Formula & Symmetry & Case & Functional & Isotropic ¹⁴N hfcc [MHz] & ¹⁴N anisotropic hyperfine constant b (A∥ = a + 2b) [MHz] & ¹⁴N quadrupole coupling constant e²qQ/h [MHz] & net spin within the atom's Voronoi cell [electrons] \\
\hline
aluminum nitride (AlN) & - & $\mathrm{Hf_{Al}}$–$\mathrm{H_{i}}$ complex, charge -1, spin 1/2, about C1 symmetry, nucleus: N with 4 Al at 1.86 to 1.91 Å, 3.62 Å from the atom with the most spin & DD-PBE0 on HSE06 geometries & 26.4 & 1.78 & -0.22 & 0.050 \\
wurtzite GaN & P63mc & Li on Ga's site next to P on N's site, charge -1, spin 1/2, about C3v symmetry, nucleus: N with 3 Ga at 1.89 to 1.90 Å and 1 Li at 1.96 Å, 3.1 Å from the atom with the most spin, mean of 3 alike & DD-PBE0 on HSE06 geometries & 11.5 & 4.51 & -1.81 & 0.088 \\